Calculated properties

## amorphous ternary oxide containing indium and gallium in a mole ratio of 1 to 1, O atom (bonded to 1 In and 2 Ga; 1.96 Å from the defect) at interstitial H (charge +1; as a hydroxyl; nearest metals In at 2.5 Å, In at 2.6 Å, In at 2.7 Å, Ga at 2.8 Å and Ga at 2.8 Å)
LAK on r2SCAN geometries results
remark: such values missed their lab check; a learned potential made the glass; includes a lasting rearrangement of the glass
oxygen-17 quadrupolar coupling C_Q: 4.17 MHz

## amorphous ternary oxide containing gallium and zinc in a mole ratio of 5 to 1, O atom (bonded to 3 Ga and 1 Zn; to 2 Ga and 1 Zn without the defect; 2.71 Å from the defect) at an O vacancy (charge 0; the missing O was bonded to 3 Ga; nearest metals Ga at 1.6 Å, Ga at 1.6 Å, Ga at 2.9 Å, Zn at 3.7 Å and Ga at 3.7 Å)
HSE06 on r2SCAN geometries results
remark: such values missed their lab check; a learned potential made the glass
oxygen-17 quadrupolar coupling C_Q: -2.90 MHz

## a-InGaZnO (In:Ga:Zn = 2:1:2), O atom (bonded to 2 In, 1 Ga and 1 Zn; 3.50 Å from the defect) at an O vacancy holding one H (charge -1; as H on metal; the missing O was bonded to 3 In and 1 Ga; nearest metals Ga at 1.8 Å, In at 2.2 Å, In at 2.4 Å, In at 2.5 Å and Ga at 3.4 Å)
HSE06 on r2SCAN geometries results
remark: such values missed their lab check; a learned potential made the glass; it may ionize in a larger cell; metals trap two of the electrons, and in HSE06 such forms are almost never as stable as charge +1
oxygen-17 quadrupolar coupling C_Q: 1.67 MHz

## a-InGaZnO (In:Ga:Zn = 1:3:6), O atom (bonded to 2 In and 2 Zn at 2.00 to 2.32 Å), undefected host, quenched structure no. 6
r2SCAN with semicore states results
remark: such values missed their lab check; a learned potential made the glass
oxygen-17 quadrupolar coupling C_Q: -2.84 MHz